DFT results

According to r2SCAN, Co₂CaO₄ (space group Pmmn, no. 59) has a volume of 10.6 Å³/atom.

According to r2SCAN+rVV10, ZrRb₂O₂S (space group Cmcm, no. 63) has a density of 3.99 g/cm³ and a cohesive energy of 5.20 eV/atom.

According to r2SCAN+rVV10, iron germanium telluride (space group P6₃/mmc, no. 194) has a computed band gap of 0.00 eV.

At the VASP (PBEsol with hybrid band edges) level, 460 °C-grown GaSe + 30% InSe alloy (anion share 1, Cd dopant at 10^16.25 atoms/cm³) shows a log10 of the holes per cm³ of 15.94, an acceptor level of 0.154 eV, a log10 of the compensating charge per cm³ of 15.45 and a supersaturation of 0.117 eV.